Simulation summary

Task: estimate the r2SCAN + transition-state theory with r2SCAN vibrations result for a surface Al vacancy on Al-terminated CuAl(110) (C2/m phase) (most stable ideal bulk termination, β = 125° cell setting) (remark: this method missed its lab check on pure metals' adatoms; a lower form of the defect may exist; this ideal face wouldn't be stable in equilibrium; the path runs obliquely to this direction).
Answer: log10[D$_{d}$ (cm²/s)] along [1$\bar{1}$0] at T = 300 °C -8.4, log10 of the surface mass-transport diffusivity δD (cm³/s) at 100 °C along [1$\bar{1}$0], stoichiometric crystal -23.4, log10 of the surface mass-transport diffusivity δD (cm³/s) at 300 °C along [1$\bar{1}$0], stoichiometric crystal -18.5 and log10 of the surface mass-transport diffusivity δD (cm³/s) at 400 °C along [1$\bar{1}$0], stoichiometric crystal -17.1

Q: What does r2SCAN+rVV10//rev-vdW-DF2 give for the reaction Ru(C2H5)Cp(CO)2* → Ru(cyclo[CCHCHCHCH])(C2H5)(CO)2* + H* on Ru(0001) precovered with 7.5 H per nm² (1.59 nm² cell) (remark: the same calculation in rev-vdW-DF2 missed its lab check on clean surfaces' barriers)?
A: The activation energy (E$_{a}$) relative to the adsorbed reactant state is 0.16 eV, the transition-state energy relative to the gas-phase reactant is -2.92 eV and the ΔE$_{TS}$ relative to the clean surface (gas-phase reference for both) is 0.25 eV.

Task: estimate the HSE06 on r2SCAN geometries result for an O atom (of a hydroxyl; neighbours Zn at 1.94 Å (which has 4 O), Zn at 2.08 Å (4 O), Zn at 2.12 Å (4 O); H at 0.967 Å; 0.97 Å from the defect) at interstitial H (charge +1; as a hydroxyl; nearest metals Zn at 2.4 Å, Zn at 2.6 Å, Zn at 2.6 Å, Zn at 2.6 Å and Zn at 2.7 Å) in amorphous gallium zinc oxide with an atomic Ga:Zn ratio of 1:5 (remark: such values missed their lab check; a learned potential made the glass).
Answer: NQCC C_Q for ¹⁷O -6.49 MHz and electric field gradient asymmetry parameter 0.63

Task: estimate the transition-state theory on r2SCAN+rVV10 result for the reaction O-H* + Si(NCO)4 → O-Si(NCO)3* + HNCO on a-SiO$_{2}$ (4.1 OH/nm²) (1.45 nm² slab cell, gas phase at 10 Pa) (remark: this method missed its lab check on sticking probabilities; one patch of a glass that a learned potential made; the adsorbed and transition states count from slightly different forms of the surface; the slab has a lower form).
Answer: log10 of the site-normalised net rate (s⁻¹) at 150 °C, parallel reactions not considered -5.6, log10 of the site-normalised net rate (s⁻¹) at 250 °C, parallel reactions not considered -5.3, log10 of the site-normalised net rate (s⁻¹) at 350 °C, parallel reactions not considered -5.0 and log10 of the site-normalised net rate (s⁻¹) at 450 °C, parallel reactions not considered -4.8

Q: What does ωB97X-D3(BJ) give for gaseous SnHCl⁻ (doublet, anion of: chlorohydridotin)?
A: The harmonic normal-mode frequency no. 1 of 3 counted from the lowest is 265 1/cm, the harmonic normal-mode frequency no. 2 of 3 counted from the lowest is 554 1/cm and the harmonic normal-mode frequency no. 3 of 3 counted from the lowest is 1610 1/cm.

Task: estimate the RPBE ΔSCF on r2SCAN+rVV10 geometries result for a surface Mo atom (bonded to 10 Mo, and to Ru of the adsorbate; level with the adsorbate-free surface's top heavy atom; one of 2 alike) beside intact adsorbed RuCp2 on uncovered (110) face of molybdenum (0.89 nm⁻² coverage) (remark: its lab check passed, but had no case like this; partly dissociated, with a bond stretched by over 18%).
Answer: BE(Mo 3d5/2) relative to the Fermi edge with single-line experimental calibration 227.84 eV and E$_{B}$(Mo 3d5/2) − E$_{B}$(substrate Mo 3d5/2) -0.06 eV

Task: estimate the r2SCAN+rVV10 with HSE06 band edges + a hydrogenic model with r2SCAN's band mass result for a Be atom occupying an In lattice site ($\mathrm{Be_{In}}$) in InP (indium phosphide) (remark: this method missed its lab check).
Answer: charge-state transition level (0/1−) referenced to the VBM 0.04 eV and charge-state transition level (0/1−) under the CBM 1.37 eV
In the lab, InP (F-43m) shows a defect level above the valence band of 41 meV (for Be, shallow acceptor) and a defect level above the valence band of 41 meV (for Be, acceptor, cation site, photoluminescence).

Task: estimate the B2GP-PLYP-D3(BJ)//ωB97X-D3(BJ) result for the dissociative (e,2e) reaction of gas-phase BiOF leading to neutral BiO and the F⁺ ion (remark: not checked against measurements).
Answer: thermodynamic energy threshold E$_{thr}$ at 0 K 21.24 eV

Task: estimate the r2SCAN+rVV10 result for Au on S's site in free-standing monolayer 1T-HfS2 (remark: depends on the cell's size; not checked against measurements).
Answer: formation energy when neutral (from fcc Au and α-S) 3.07 eV

Task: estimate the HSE06 on r2SCAN geometries result for a Zn atom (bonded to 4 O; 3.84 Å from the defect) at an O vacancy holding one H (charge +1; as H on metal; the missing O was bonded to 3 In; nearest metals In at 2.1 Å, In at 2.3 Å, In at 2.6 Å, In at 2.9 Å and In at 3.3 Å) in amorphous In-Ga-Zn-O (In:Ga:Zn = 5:1:6) (remark: such values missed their lab check; a learned potential made the glass).
Answer: ⁶⁷Zn quadrupole coupling C_Q (eQV_zz/h) 16.8 MHz

Task: estimate the HSE06 on r2SCAN geometries result for an O atom (bonded to 1 In and 2 Ga; 3.78 Å from the defect) at an O vacancy (charge +2; the missing O was bonded to 1 In and 2 Ga; nearest metals Ga at 1.8 Å, Ga at 2.2 Å, In at 2.7 Å, Ga at 3.5 Å and Ga at 3.5 Å) in amorphous In-Ga oxide (In:Ga = 1:2) (remark: such values missed their lab check; a learned potential made the glass; includes a lasting rearrangement of the glass).
Answer: NQCC C_Q for ¹⁷O -4.89 MHz

Task: estimate the r2SCAN meta-GGA result for an In atom (with a share of the trapped electrons; neighbours O at 2.07, 2.12 and 2.23 Å; nearest metal Ga at 2.67 Å; 1.41 Å from the defect) at an O vacancy (charge 0; the missing O was bonded to 1 In, 1 Ga and 1 Zn; nearest metals In at 1.4 Å, Ga at 1.4 Å, Zn at 2.6 Å, Zn at 3.4 Å and Zn at 3.5 Å) in low-density non-crystalline InGaZnO$_{4}$ (mass density 5.24 g/cm³) (remark: a learned potential made the glass).
Answer: number of s electrons gained within the atom's sphere on introducing the defect 0.12

Task: estimate the a mean-field microkinetic model on r2SCAN+rVV10//rev-vdW-DF2 (worse than guessing on published processes) result for thermal ALD of RhSi on Si-terminated MnP-type RhSi(011) (b < a < c) using CpRh(CO)2 followed by Si$_{3}$H$_{8}$ (doses: 10 Pa for 2 s then 100 Pa for 10 s, with 5 s purges) (remark: this model missed its lab check; the model has no sink for the precursor's carbon, so any that stays limits growth; self-limited growth, with solid C favoured).
Answer: net number of Rh atoms deposited per unit area per cycle at 400 °C 2.5 atoms/nm² and net number of Si atoms deposited per unit area per cycle at 400 °C 3.3 atoms/nm²

Q: What does r2SCAN on r2SCAN+rVV10 geometries give for a surface N atom (bonded to H and Al, and to Si of the adsorbate; accepting an H bond from N, donating an H bond to N; 0.1 Å above the adsorbate-free surface's top heavy atom) beside the adsorbed product of the step N-H* + SiMe3(NMe2) → N-SiMe3* + HNMe2 on (10$\bar{1}$0) surface of AlN with one NH$_{2}$ group bound to each outermost aluminum atom and one hydrogen atom to each outermost nitrogen atom (1.08 nm⁻² coverage) (remark: the product may have lower forms)?
A: The initial-state Bader charge of N (no core hole) is -1.96 e and the net Bader charge of the core-ionized nitrogen atom, core-hole charge included is -1.55 e.

Task: estimate the r2SCAN on HSE06 geometries result for the B-C pair ($\mathrm{B_{Si}}$–$\mathrm{C_{i}}$) in Si (charge 0, spin 1/2, about C2v symmetry, nucleus: Si with 1 C at 1.87 Å and 3 Si at 2.34 to 2.44 Å, 1.87 Å from the atom with the most spin, mean of 2 alike) (remark: the isotropic part lacks core polarization).
Answer: isotropic hyperfine constant a(²⁹Si) 29.0 MHz and ²⁹Si anisotropic hyperfine parameter b (with A∥ = a + 2b) 0.63 MHz

Q: What does r2SCAN on HSE06 geometries give for a Ge atom occupying a N lattice site ($\mathrm{Ge_{N}}$) in beta-Si$_{3}$N$_{4}$ [P6$_{3}$/m] (q = +2, S = 1/2, 3-fold coordinated N site with a mean Si–N distance of 1.73 Å, approximate C1 symmetry) (remark: this charge is never the stable one)?
A: The total spin-up minus spin-down population of the Ge atoms is 0.32 electrons, the total spin-up minus spin-down population of the N atoms is 0.46 electrons and the total spin-up minus spin-down population of the Si atoms is 0.23 electrons.

Task: estimate the DD-RSH-CAM result for Ni in an interstitial position ($\mathrm{Ni_{i}}$) in cubic BP (remark: a lower state may be missing; a further charge may be stable; this method missed its lab check).
Answer: highest stable charge state 1 e and lowest stable net charge 0.00 e

Task: estimate the transition-state theory on r2SCAN+rVV10 result for tricarbonyl(trimethylenemethane)ruthenium adsorbed on a full inhibitor layer of (dimethylamino)trimethylsilane (bound by SiMe3(NMe2) → SiC5H14N* + ½ H2; 2.0 per nm²), less one molecule per cell, on clean (110) facet of W (1.48 nm² slab cell, gas phase at 10 Pa) (remark: not checked against measurements; with estimated vibrations).
Answer: base-10 logarithm of the equilibrium fractional coverage of the intact adsorbate at 250 °C, without reactions 0.0

Task: estimate the r2SCAN meta-GGA result for substitutional Co on Ti sites at the (011) twin boundary of C54-TiSi$_{2}$ (substituting on the most open Ti site, one solute atom per 1.13 nm², with a the shortest axis and c the longest) (remark: not checked against measurements).
Answer: solute segregation energy, referenced to a substitutional site in bulk TiSi$_{2}$ (negative values favour segregation) 0.05 eV

Q: What does ωB97M-V/SMD//B3LYP-D4 give for the aqueous cleavage of the Y-O bond of Y(OH)2(H2O)-OSi(OH)3 (a cluster model of a silicate of Y) by H3PO4 (3 further explicit waters, etchant at 1 mol/L, a path on which the metal first binds the new group) (remark: this method missed its lab check; rough, as its top isn't a saddle; the metal has fewer neighbors than in many solids, so may react far more easily than its film; the metal may hold too few waters; ωB97M-V's barriers on metals are below measured ones; forms with a further bridge, which can be much lower, were left out)?
A: The Gibbs energy of activation at 25 °C taken as the largest increase from the reactants or any preceding minimum on or off the reaction path is 53.9 kJ mol⁻¹ and the log10(k$_{Eyring}$/s⁻¹) per bond at 25 °C with 1 mol/L etchant is 3.4.

Q: What does PBE0-D3(BJ)//ωB97X-D3(BJ) give for the gas-phase abstraction Si(CH3)3(N(CH3)2) + OH → Si(CH3)3(N(CH2)(CH3)) + H2O?
A: The enthalpy change from reactants to products at 298 K is -113.5 kJ mol⁻¹.

Q: What does r2SCAN+rVV10 on rescaled rev-vdW-DF2 geometries give for Pt in place of one Cu atom 1.2 Å below the Cu(110) surface (remark: the same calculation in rev-vdW-DF2 missed its lab check on pure metals)?
A: The energy to replace one copper atom with platinum using the elemental solids as reservoirs is -0.71 eV and the segregation energy E$_{seg}$ with respect to the same type of site at a depth of 3.7 Å (negative if this site is favoured) is -0.06 eV.

Task: estimate the HSE06 on r2SCAN geometries result for B_Ge at the 30° Shockley partial in Ge [Fd$\bar{3}$m] (Burgers vector 1/6⟨112⟩, line along ⟨110⟩, glide plane (111), core structure: glide set, with its core atoms paired along the line, one defect per 16.1 Å of line) (remark: the same calculation in r2SCAN missed its lab check in Si; an electronic state is unsure).
Answer: dislocation binding energy of the defect with charge -1, positive if attractive 0.25 eV

Task: estimate the r2SCAN + Boltzmann transport with a constant mean free path result for Ba$_{3}$CrN$_{3}$ (barium chromium nitride) [P6$_{3}$/m] (at the r2SCAN equilibrium geometry) (remark: not checked against measurements; the structure isn't fully relaxed).
Answer: orbital magnetoresistance with the field perpendicular to the current (three-axis average, field × mean free path = 100 T nm) 0.58 %, orbital magnetoresistance with the field perpendicular to the current (three-axis average, field × mean free path = 1000 T nm) 45 %, three-axis-averaged longitudinal orbital magnetoresistance at Bλ = 100 T·nm 0.38 % and three-axis-averaged longitudinal orbital magnetoresistance at Bλ = 1000 T·nm 24 %

Q: What does r2SCAN meta-GGA give for the Si vacancy on Si-terminated fluorite NiSi2(311) (bulk-terminated, minimum-surface-energy termination) (remark: not checked against measurements; a lower form of the defect may exist; this ideal face wouldn't be stable in equilibrium)?
A: The Vineyard prefactor for hopping along [0$\bar{1}$1] is 67 THz and the size of the imaginary frequency along the reaction coordinate at the transition state, migration along [0$\bar{1}$1] is 1.8 THz.

Q: What does B3LYP-D4/C-PCM with no outer waters give for In(C$_{2}$H$_{8}$N$_{2}$)$_{2}$(H$_{2}$O)$_{2}$³⁺ (aq) (octahedral, singlet, ligand bound by 4 amine N; ligand, in any protonation state: ethylenediamine)?
A: The length of the O–H bond to the most positive H atom is 0.973 angstrom, the vibrational zero-point energy is 735.7 kJ mol⁻¹ and the number of atoms coordinated to In is 6.

Task: estimate the r2SCAN-D4/SMD//B3LYP-D4 result for the aqueous cleavage of the Si-O bond of Si(C3H7)(OH)2-OSiH3 (a cluster model of a low-k film or a silane's monolayer) by HF (1 M etchant, 3 more waters treated explicitly, associative channel) (remark: this method missed its lab check).
Answer: Gibbs energy of activation at 25 °C taken as the largest increase from the reactants or any preceding minimum 59.5 kJ mol⁻¹ and log10(k$_{Eyring}$/s⁻¹) per bond at 25 °C with 1 mol/L etchant 2.4

Q: What does RPBE//PBE0-D3(BJ) give for the gas-phase reaction cyclo[CH(CH2CH3)CH2CH2CH2CH2] → cyclo[CH(CH2)CH2CH2CH2CH2] + CH3 (remark: not checked against measurements)?
A: The molar enthalpy of reaction at 298 K is 328.5 kJ mol⁻¹.

Task: estimate the rev-vdW-DF2 result for the elementary step C$_{2}$H$_{5}$* → CH$_{3}$CH* + H* at the Si/Ti-terminated (0001) surface of Ti$_{5}$Si$_{3}$ (remark: not checked against measurements; the program warned about an electronic state).
Answer: reaction energy with each species adsorbed separately -0.73 eV

Task: estimate the r2SCAN+rVV10//rev-vdW-DF2 result for the reaction Mo(N(CH3)2)4(NH3)* → Mo(HN(CH3)2)(N(CH3)2)3(NH2)* on Mo/N-terminated β-Mo2N(001) (remark: the same calculation in rev-vdW-DF2 missed its lab check; may include the slab's own magnetism; only an estimate, as no saddle converged).
Answer: activation energy (E$_{a}$) relative to the adsorbed reactant state 0.45 eV

Q: What does r2SCAN+rVV10 give for the reaction Al* + 3 F* + 2 HNMe2(g) → Al vacancy + AlF(NMe2)2(g) + 2 HF(g) at a top Al atom (originally bonded to 3 F and 3 O) on fluorinated α-Al2O3(0001), with 10.2 F per nm² (in a rebuilt form of the surface, 1.37 nm² cell) (remark: this method missed its lab check on which materials etch; the starting site has a lower form; the surface has many rebuilt forms, and lower ones may exist)?
A: The net reaction energy per atom removed is 6.74 eV.

Task: estimate the B2GP-PLYP-D3(BJ)//ωB97X-D3(BJ) result for the gas-phase dissociative ionization e⁻ + CoClBr → CoCl + Br⁺ + 2 e⁻ (remark: not checked against measurements; spin-contaminated; an electronic state is unsure).
Answer: thermodynamic energy threshold E$_{thr}$ at 0 K 15.70 eV